Simulation summary

SevenNet-l3i5 (machine-learned potential) predicts that rock-salt cadmium sulphide has an energy relative to the P3m1 phase of 135.9 meV per atom.
DFT (r2SCAN) predicts that 15R-ZnS (R3m) has an energy relative to the P3m1 phase of 0.61 meV per atom.